First-principles data

When the (11-20) face of CoNiCu (space group P3m1) (6.2 Å film) is calculated with GGA-PBEsol, the mean density of states in a window of roughly ±0.2 eV centred on EF is 1.125 states/eV per atom, the spin polarization ratio near the Fermi energy is -71.19 % and the largest atomic spin magnetic moment is 1.904 Bohr magnetons. We ran optB88-vdW on the (0 1 0) face of WMo (space group Cmmm) (4.5 Å film) and found that its mean density of states in a window of roughly ±0.2 eV centred on EF is 0.883 states/eV per atom. When Ti2CN (space group P4/mmm) is calculated with LDA, the mean density of states in a window of roughly ±0.2 eV centred on EF is 0.312 states/eV per atom and the mean Fermi speed is 5.998 10⁵ m/s. We ran r²SCAN+D3(BJ) on a 2D sheet of ZrTiSe3Te (space group Pm) (2 layers) (remark: doubtful: differences from other cells or methods may come from unequal k-meshes, smearings or other settings) and found that its mean density of states in a window of roughly ±0.2 eV centred on EF is 0.158 states/eV per atom. We ran GGA-PBEsol on the (1 0 0) face of Ga3SbS4 (space group I4/mmm) (10.8 Å film) (remark: doubtful) and found that its mean density of states in a window of roughly ±0.2 eV centred on EF is 0.356 states/eV per atom. When the (1 1 1) face of NiAs2 (space group Fm-3m) (10.0 Å film) is calculated with GGA-PBEsol, the mean density of states in a window of roughly ±0.2 eV centred on EF is 0.433 states/eV per atom. We ran GGA-PBE on a (110) film of CoFe (about 10 Å thick, with Ag for the outermost Fe) and found that its mean density of states in a window of roughly ±0.2 eV centred on EF is 0.764 states/eV per atom, its spin polarization ratio near the Fermi energy is -58.56 % and its largest atomic spin magnetic moment is 2.683 Bohr magnetons. We ran r²SCAN on the (111) surface of Fe3Ge (space group Pm-3m) (10.5 Å film) and found that its mean density of states in a window of roughly ±0.2 eV centred on EF is 0.718 states/eV per atom, its spin polarization ratio near the Fermi energy is -26.25 % and its largest atomic spin magnetic moment is 2.811 Bohr magnetons. When HfSbCl (space group P3m1) is calculated with PBE+D3(BJ), the mean density of states in a window of roughly ±0.2 eV centred on EF is 0.550 states/eV per atom. We ran LDA on a slab model of the (100) surface of Au3In (about 7 Å thick, with Co for the outermost Au) and found that its mean density of states in a window of roughly ±0.2 eV centred on EF is 1.685 states/eV per atom, its spin polarization ratio near the Fermi energy is -72.20 % and its largest atomic spin magnetic moment is 1.720 Bohr magnetons. We ran GGA-PBE on the (100) surface of NbO2 (space group C2/m) (18.5 Å film) and found that its mean density of states in a window of roughly ±0.2 eV centred on EF is 0.336 states/eV per atom. We ran AM05 on γ-MoC (space group P-6m2) and found that its mean density of states in a window of roughly ±0.2 eV centred on EF is 0.216 states/eV per atom and its mean Fermi speed is 5.540 10⁵ m/s. When the (0001) surface of Ru3Ga (space group P63/mmc) (10.8 Å film) is calculated with GGA-PBE, the mean density of states in a window of roughly ±0.2 eV centred on EF is 1.298 states/eV per atom. We ran PBE+D3(BJ) on a 2D sheet of VTeSe (space group P3m1) (2 layers) and found that its mean density of states in a window of roughly ±0.2 eV centred on EF is 0.544 states/eV per atom, its spin polarization ratio near the Fermi energy is -4.62 % and its largest atomic spin magnetic moment is 0.807 Bohr magnetons. We ran GGA-PBEsol on the (1 1 0) face of HfZrZn (space group I4mm) (6.8 Å film) and found that its mean density of states in a window of roughly ±0.2 eV centred on EF is 1.019 states/eV per atom. We ran optB88-vdW on a sheet of AlSb (space group R-3m) (1 layer) and found that its mean density of states in a window of roughly ±0.2 eV centred on EF is 0.453 states/eV per atom. When the (0 0 1) face of body-centered cubic Mo (9.4 Å film) is calculated with GGA-PBEsol, the mean density of states in a window of roughly ±0.2 eV centred on EF is 1.050 states/eV per atom. When the (11-20) face of TiMoN2 (space group P-6m2) (8.6 Å film) is calculated with GGA-PBE, the mean density of states in a window of roughly ±0.2 eV centred on EF is 0.540 states/eV per atom. When the (100) surface of rutile VO2 (space group P42/mnm) (4.5 Å film) is calculated with GGA-PBEsol, the mean density of states in a window of roughly ±0.2 eV centred on EF is 0.391 states/eV per atom, the spin polarization ratio near the Fermi energy is 96.96 % and the largest atomic spin magnetic moment is 1.020 Bohr magnetons. When MoGe (space group P6/mmm) is calculated with r²SCAN, the mean density of states in a window of roughly ±0.2 eV centred on EF is 0.569 states/eV per atom. We ran GGA-PBE on the (11-20) face of MoPH (space group P-6m2) (7.6 Å film) and found that its mean density of states in a window of roughly ±0.2 eV centred on EF is 0.390 states/eV per atom. We ran GGA-PBE on the (001) surface of MnFe2 (space group Fmmm) (5.9 Å film) and found that its mean density of states in a window of roughly ±0.2 eV centred on EF is 1.318 states/eV per atom, its spin polarization ratio near the Fermi energy is 15.62 % and its largest atomic spin magnetic moment is 2.275 Bohr magnetons. When the (11-20) surface of TaNbC2 (space group P-6m2) (5.5 Å film) is calculated with r²SCAN, the mean density of states in a window of roughly ±0.2 eV centred on EF is 0.234 states/eV per atom. We ran r²SCAN+rVV10 on the (10-11) face of GeSb2Se2Te2 (space group R-3m) (3.5 Å film) (remark: doubtful) and found that its mean density of states in a window of roughly ±0.2 eV centred on EF is 0.408 states/eV per atom. We ran GGA-PBE on a 2D sheet of TiSnS4 (space group C2/m) (2 layers) (remark: doubtful) and found that its mean density of states in a window of roughly ±0.2 eV centred on EF is 0.147 states/eV per atom. When the (0 1 0) face of GeSi4C (space group Imm2) (7.2 Å film) is calculated with GGA-PBEsol, the mean density of states in a window of roughly ±0.2 eV centred on EF is 0.236 states/eV per atom. We ran r²SCAN on rock-salt LuBi (space group Fm-3m) and found that its mean density of states in a window of roughly ±0.2 eV centred on EF is 0.112 states/eV per atom. When the (11-20) face of 211 MAX phase Ti2AlC (4.6 Å film) is calculated with r²SCAN, the mean density of states in a window of roughly ±0.2 eV centred on EF is 0.743 states/eV per atom. We ran GGA-PBEsol on the (10-10) face of ZrN (space group P6_3/mmc) (8.2 Å film) and found that its mean density of states in a window of roughly ±0.2 eV centred on EF is 0.381 states/eV per atom. We ran r²SCAN on the (10-11) face of LaAu2 (space group P6/mmm) (8.1 Å film) and found that its mean density of states in a window of roughly ±0.2 eV centred on EF is 0.732 states/eV per atom. We ran optB88-vdW on the (1 0 0) face of Ga2Ta3 (space group P4/mbm) (13.7 Å film) and found that its mean density of states in a window of roughly ±0.2 eV centred on EF is 0.590 states/eV per atom. When the (1 1 0) face of Hf4ZrC5 (space group C2/m) (12.3 Å film) is calculated with r²SCAN, the mean density of states in a window of roughly ±0.2 eV centred on EF is 0.166 states/eV per atom.